First-principles data

1. 4L GaS (AbbA/CaaC/AccA/CaaC), sites lettered from the bottom, anions in capitals: r²SCAN+rVV10 (remark: not checked against measurements) contribution of layer 1 from the bottom to the conduction band minimum 7 %, contribution of layer 2 from the bottom to the conduction band minimum 35 %, contribution of layer 3 from the bottom to the conduction band minimum 43 %, contribution of layer 4 from the bottom to the conduction band minimum 15 %